First-principles data

- Cu2As (P63/mmc): r²SCAN+rVV10 magnetization M 0.00 μB/atom